Simulation summary

r²SCAN with half a core hole run on amorphous InGaO_x (In/Ga = 3/1), O atom (neighbours Ga at 1.85 Å (which has 4 O), In at 2.24 Å (6 O), In at 2.25 Å (5 O)), defect-free, quenched sample 3, 1 eV broadening, energy scale calibrated to ZnO's measured peak (remark: such values missed their lab check; a learned potential made the glass) finished: O K-edge absorption threshold (taken at a cross-section of 0.25 Mb) = 531.52 eV, normalized first moment of the O K-edge XAS spectrum over 528–548 eV = 538.49 eV, position of the 1st of 3 absorption peaks at the O K edge = 533.2 eV, O K-edge NEXAFS peak energy (2nd peak out of 3) = 536.6 eV, E_peak (O K-edge absorption, peak 3 of 3) = 540.1 eV
r²SCAN with a full core hole run on a-In–Ga–Zn–O with cation ratio In:Ga:Zn = 3:1:1, O atom (neighbours In at 2.09 Å (which has 5 O), In at 2.12 Å (5 O), In at 2.12 Å (5 O); 2.35 Å from the defect) at an O vacancy (charge 0; the missing O was bonded to 3 In and 1 Ga; nearest metals In at 1.7 Å, Ga at 1.7 Å, In at 2.6 Å, In at 2.8 Å and In at 3.5 Å), 1 eV broadening, energy scale calibrated to ZnO's measured peak (remark: such values missed their lab check; a learned potential made the glass) finished: O K-edge absorption threshold (taken at a cross-section of 0.25 Mb) = 531.06 eV, normalized first moment of the O K-edge XAS spectrum over 528–548 eV = 538.40 eV, position of the 1st of 3 absorption peaks at the O K edge = 532.4 eV, O K-edge NEXAFS peak energy (2nd peak out of 3) = 537.1 eV, E_peak (O K-edge absorption, peak 3 of 3) = 540.1 eV
r²SCAN with a full core hole run on amorphous In-Ga-Zn oxide (In:Ga:Zn = 2:1:2), random O atom, defect-free (remark: such values missed their lab check; a learned potential made the glass) finished: O K-edge XANES onset at 0.25 Mb (mean of the 5 sites with 2 In and 2 Zn nearest neighbours, broadened by 1 eV, energy scale aligned to the measured ZnO peak) = 531.89 eV, O K-edge XANES onset at 0.25 Mb (mean of the 4 sites with 3 In and 1 Zn nearest neighbours, broadened by 1 eV, energy scale aligned to the measured ZnO peak) = 531.57 eV, mean O K-edge absorption onset over the 4 sites bonded to 1 In, 1 Ga and 1 Zn (cross-section threshold 0.25 Mb, 1 eV broadening, calibrated to the measured ZnO peak) = 532.01 eV, centroid of the O K-edge X-ray absorption spectrum between 528 and 548 eV, broadened by 1 eV, aligned to the experimental peak of ZnO and averaged over 32 sites = 538.48 eV, center of gravity of the O K-edge absorption spectrum between 528 and 548 eV (broadened by 1 eV, calibrated against the measured peak of ZnO, lowest of 32 sites) = 537.98 eV, maximum over 32 sites of the intensity-weighted mean energy of the O K-edge absorption in the 528–548 eV range, with 1 eV broadening and calibration to the measured ZnO peak = 539.05 eV
LAK with a full core hole on r²SCAN geometries run on amorphous InGaZnO4 of low density (5.53 g/cm³), O atom (neighbours Ga at 1.83 Å (which has 4 O), Ga at 1.88 Å (4 O), Zn at 2.07 Å (5 O); 3.77 Å from the defect) at an O vacancy (charge 0; the missing O was bonded to 1 In, 2 Ga and 1 Zn; nearest metals Zn at 1.5 Å, Ga at 1.7 Å, Ga at 2.3 Å, In at 2.4 Å and Ga at 3.7 Å), 1 eV broadening, energy scale calibrated to ZnO's measured peak (remark: such values missed their lab check; a learned potential made the glass) finished: O K-edge absorption threshold (taken at a cross-section of 0.25 Mb) = 532.13 eV, normalized first moment of the O K-edge XAS spectrum over 528–548 eV = 538.32 eV, position of the 1st of 2 absorption peaks at the O K edge = 535.0 eV, O K-edge NEXAFS peak energy (2nd peak out of 2) = 539.9 eV
LAK with a full core hole on r²SCAN geometries run on amorphous In-Ga-Zn oxide (In:Ga:Zn = 10:1:1), random O atom, defect-free (remark: such values missed their lab check; a learned potential made the glass) finished: O K-edge XANES onset at 0.25 Mb (mean of the 5 sites with 3 In and 1 Ga nearest neighbours, broadened by 1 eV, energy scale aligned to the measured ZnO peak) = 531.97 eV, O K-edge XANES onset at 0.25 Mb (mean of the 4 sites with 3 In and 1 Zn nearest neighbours, broadened by 1 eV, energy scale aligned to the measured ZnO peak) = 531.56 eV, mean O K-edge NEXAFS onset of the 8 sites having 4 In as bonded neighbours (threshold of 0.25 Mb, spectra broadened by 1 eV and calibrated to the experimental peak of ZnO) = 531.40 eV, centroid of the O K-edge X-ray absorption spectrum between 528 and 548 eV, broadened by 1 eV, aligned to the experimental peak of ZnO and averaged over 32 sites = 538.29 eV, center of gravity of the O K-edge absorption spectrum between 528 and 548 eV (broadened by 1 eV, calibrated against the measured peak of ZnO, lowest of 32 sites) = 537.77 eV, maximum over 32 sites of the intensity-weighted mean energy of the O K-edge absorption in the 528–548 eV range, with 1 eV broadening and calibration to the measured ZnO peak = 538.86 eV
LAK with a full core hole on r²SCAN geometries run on a-In–Ga–Zn–O with cation ratio In:Ga:Zn = 4:2:3, O atom (neighbours Zn at 1.98 Å (which has 4 O), Zn at 2.03 Å (4 O), In at 2.15 Å (5 O), In at 2.28 Å (4 O); 2.82 Å from the defect) at an O vacancy (charge 0; the missing O was bonded to 2 In and 2 Zn; nearest metals In at 2.1 Å, Zn at 2.1 Å, Zn at 2.6 Å, In at 3.2 Å and In at 3.5 Å), 1 eV broadening, energy scale calibrated to ZnO's measured peak (remark: such values missed their lab check; a learned potential made the glass; it may ionize in a larger cell; includes a lasting rearrangement of the glass) finished: O K-edge absorption threshold (taken at a cross-section of 0.25 Mb) = 530.93 eV, normalized first moment of the O K-edge XAS spectrum over 528–548 eV = 538.14 eV, position of the 1st of 2 absorption peaks at the O K edge = 535.0 eV, O K-edge NEXAFS peak energy (2nd peak out of 2) = 538.1 eV
r²SCAN with half a core hole run on amorphous InZnO_x (In/Zn = 1/3), O atom (neighbours Zn at 1.89 Å (which has 4 O), Zn at 2.02 Å (4 O), In at 2.10 Å (6 O), Zn at 2.14 Å (4 O)), defect-free, quenched sample 1, 1 eV broadening, energy scale calibrated to ZnO's measured peak (remark: such values missed their lab check; a learned potential made the glass) finished: O K-edge absorption threshold (taken at a cross-section of 0.25 Mb) = 532.02 eV, normalized first moment of the O K-edge XAS spectrum over 528–548 eV = 538.69 eV, position of the 1st of 3 absorption peaks at the O K edge = 534.2 eV, O K-edge NEXAFS peak energy (2nd peak out of 3) = 538.3 eV, E_peak (O K-edge absorption, peak 3 of 3) = 546.1 eV
r²SCAN with a full core hole run on amorphous In2O3, mean spectrum of 8 random O atoms, defect-free, quenched sample 2, 1 eV broadening, energy scale calibrated to ZnO's measured peak (remark: such values missed their lab check; a learned potential made the glass) finished: O K-edge absorption threshold (taken at a cross-section of 0.25 Mb) = 531.32 eV, normalized first moment of the O K-edge XAS spectrum over 528–548 eV = 538.26 eV, position of the 1st of 2 absorption peaks at the O K edge = 533.2 eV, O K-edge NEXAFS peak energy (2nd peak out of 2) = 537.5 eV
r²SCAN with a full core hole run on amorphous In-Ga-Zn oxide (In:Ga:Zn = 2:1:1), O atom (neighbours Ga at 1.85 Å (which has 4 O), Zn at 1.87 Å (3 O), Zn at 2.00 Å (5 O)), defect-free, quenched sample 2, 1 eV broadening, energy scale calibrated to ZnO's measured peak (remark: such values missed their lab check; a learned potential made the glass) finished: O K-edge absorption threshold (taken at a cross-section of 0.25 Mb) = 531.74 eV, normalized first moment of the O K-edge XAS spectrum over 528–548 eV = 538.54 eV, position of the 1st of 4 absorption peaks at the O K edge = 533.8 eV, O K-edge NEXAFS peak energy (2nd peak out of 4) = 535.2 eV, E_peak (O K-edge absorption, peak 3 of 4) = 538.5 eV, E_peak (O K-edge XAS, peak 4 of 4) = 541.9 eV
r²SCAN with half a core hole run on a-In–Ga–Zn–O with cation ratio In:Ga:Zn = 1:3:2, O atom (neighbours Ga at 1.91 Å (which has 4 O), Ga at 1.95 Å (4 O), Zn at 2.01 Å (4 O), In at 2.29 Å (5 O); 2.62 Å from the defect) at an O vacancy (charge 0; the missing O was bonded to 2 In, 1 Ga and 1 Zn; nearest metals In at 1.4 Å, Ga at 1.6 Å, In at 2.5 Å, Zn at 2.6 Å and Ga at 3.7 Å), 1 eV broadening, energy scale calibrated to ZnO's measured peak (remark: such values missed their lab check; a learned potential made the glass) finished: O K-edge absorption threshold (taken at a cross-section of 0.25 Mb) = 532.21 eV, normalized first moment of the O K-edge XAS spectrum over 528–548 eV = 538.99 eV, position of the 1st of 2 absorption peaks at the O K edge = 534.8 eV, O K-edge NEXAFS peak energy (2nd peak out of 2) = 537.5 eV
r²SCAN with half a core hole run on a-In–Ga–Zn–O with cation ratio In:Ga:Zn = 1:1:4, O atom (neighbours Ga at 1.79 Å (which has 4 O), Zn at 1.93 Å (4 O), Zn at 1.94 Å (4 O); 3.59 Å from the defect) at an O vacancy (charge +2; the missing O was bonded to 1 In, 1 Ga and 2 Zn; nearest metals Ga at 2.0 Å, Zn at 2.1 Å, Zn at 2.6 Å, In at 2.7 Å and Zn at 3.2 Å), 1 eV broadening, energy scale calibrated to ZnO's measured peak (remark: such values missed their lab check; a learned potential made the glass; includes a lasting rearrangement of the glass) finished: O K-edge absorption threshold (taken at a cross-section of 0.25 Mb) = 531.99 eV, normalized first moment of the O K-edge XAS spectrum over 528–548 eV = 539.09 eV, position of the 1st of 2 absorption peaks at the O K edge = 533.5 eV, O K-edge NEXAFS peak energy (2nd peak out of 2) = 537.8 eV
LAK with a full core hole on r²SCAN geometries run on a-In–Ga–Zn–O with cation ratio In:Ga:Zn = 1:3:6, O atom (neighbours Ga at 1.90 Å (which has 5 O), Zn at 1.91 Å (4 O), Zn at 2.01 Å (5 O), Zn at 2.22 Å (4 O)), defect-free, quenched sample 4, 1 eV broadening, energy scale calibrated to ZnO's measured peak (remark: such values missed their lab check; a learned potential made the glass) finished: O K-edge absorption threshold (taken at a cross-section of 0.25 Mb) = 532.03 eV, normalized first moment of the O K-edge XAS spectrum over 528–548 eV = 538.70 eV, position of the 1st of 3 absorption peaks at the O K edge = 534.2 eV, O K-edge NEXAFS peak energy (2nd peak out of 3) = 538.4 eV, E_peak (O K-edge absorption, peak 3 of 3) = 541.2 eV
r²SCAN with half a core hole run on a-In–Ga–Zn–O with cation ratio In:Ga:Zn = 2:2:1, O atom (neighbours Zn at 1.91 Å (which has 4 O), Zn at 1.98 Å (3 O), In at 2.11 Å (6 O)), defect-free, quenched sample 3, 1 eV broadening, energy scale calibrated to ZnO's measured peak (remark: such values missed their lab check; a learned potential made the glass) finished: O K-edge absorption threshold (taken at a cross-section of 0.25 Mb) = 531.29 eV, normalized first moment of the O K-edge XAS spectrum over 528–548 eV = 538.51 eV, position of the 1st of 3 absorption peaks at the O K edge = 533.2 eV, O K-edge NEXAFS peak energy (2nd peak out of 3) = 538.1 eV, E_peak (O K-edge absorption, peak 3 of 3) = 543.5 eV
r²SCAN with a full core hole run on amorphous In-Ga oxide (In:Ga = 1:1), O atom (neighbours Ga at 1.84 Å (which has 4 O), In at 2.08 Å (6 O), In at 2.10 Å (5 O); 2.47 Å from the defect) at an O vacancy (charge 0; the missing O was bonded to 3 In and 1 Ga; nearest metals Ga at 1.7 Å, In at 2.0 Å, In at 2.5 Å, In at 2.7 Å and In at 3.2 Å), 1 eV broadening, energy scale calibrated to ZnO's measured peak (remark: such values missed their lab check; a learned potential made the glass; it may ionize in a larger cell) finished: O K-edge absorption threshold (taken at a cross-section of 0.25 Mb) = 531.75 eV, normalized first moment of the O K-edge XAS spectrum over 528–548 eV = 538.42 eV, position of the 1st of 3 absorption peaks at the O K edge = 533.1 eV, O K-edge NEXAFS peak energy (2nd peak out of 3) = 534.8 eV, E_peak (O K-edge absorption, peak 3 of 3) = 537.8 eV
r²SCAN with half a core hole run on a-In–Ga–Zn–O with cation ratio In:Ga:Zn = 4:1:1, O atom (neighbours In at 2.03 Å (which has 4 O), In at 2.14 Å (4 O), In at 2.17 Å (6 O); 2.0 Å from the defect) at an O vacancy (charge +2; the missing O was bonded to 4 In; nearest metals In at 2.2 Å, In at 2.2 Å, In at 2.7 Å, In at 3.4 Å and In at 3.7 Å), 1 eV broadening, energy scale calibrated to ZnO's measured peak (remark: such values missed their lab check; a learned potential made the glass; includes a lasting rearrangement of the glass) finished: O K-edge absorption threshold (taken at a cross-section of 0.25 Mb) = 530.98 eV, normalized first moment of the O K-edge XAS spectrum over 528–548 eV = 538.04 eV, position of the 1st of 2 absorption peaks at the O K edge = 533.3 eV, O K-edge NEXAFS peak energy (2nd peak out of 2) = 540.5 eV
r²SCAN with half a core hole run on amorphous In-Zn oxide (In:Zn = 1:1), O atom (neighbours In at 2.10 Å (which has 6 O), In at 2.18 Å (5 O), In at 2.20 Å (6 O), In at 2.22 Å (6 O)), defect-free, quenched sample 1, 1 eV broadening, energy scale calibrated to ZnO's measured peak (remark: such values missed their lab check; a learned potential made the glass) finished: O K-edge absorption threshold (taken at a cross-section of 0.25 Mb) = 531.21 eV, normalized first moment of the O K-edge XAS spectrum over 528–548 eV = 538.39 eV, position of the 1st of 2 absorption peaks at the O K edge = 533.8 eV, O K-edge NEXAFS peak energy (2nd peak out of 2) = 538.8 eV